First-principles data

* HfTi2CN2 (P3m1): DFT (PBEsol) V/N 10.3 A^3/atom
* TiSSe (P3m1): PBE+D3(BJ) V/N 19.7 A^3/atom
* intermetallic Nb4Ni3Zn5 (P63/mmc): DFT (PBE) V/N 14.3 A^3/atom
* scandium aluminum nitride (Sc3AlN4) (Pm-3m): SevenNet-0 (machine-learned potential) V/N 10.8 A^3/atom
* iridium tungsten oxide (IrWO5) (Amm2): PET-OMat-S (machine-learned potential) V/N 13.6 A^3/atom
* AlIn2BSb4 (Cm): PET-OMAD-S (machine-learned potential) V/N 28.4 A^3/atom
* hafnium tantalum nitride (HfTaN2) (P-6m2): DFT (PBE) V/N 11.2 A^3/atom
* titanium tungsten carbide (Ti5W3C4) (R3m): DFT (PBEsol) V/N 12.6 A^3/atom